DFT results

formula  space group  system  theory  result
Mg2CuGaSe4  #121  uniaxial [110] strain of +2.4%, laterally clamped  r2SCAN  mean distance to the nearest neighbour 2.479 Å; shortest distance from Mg to its first shell of neighbours 2.573 Å; longest distance from Mg to its first shell of neighbours 2.584 Å
Hf2Nb2CN3  Pmmm  -  PBEsol  volume 11.1 Å³/atom
HfTiSn2C4  #156  -3% biaxial strain parallel to (11-20), zero out-of-plane strain  HSE06  computed smallest direct gap 2.060 eV
TiTa2Nb3  P4/mmm  -  CHGNet 0.3.0 (machine-learned potential)  lowest optical phonon at the zone centre (negative if imaginary) 36.51 cm⁻¹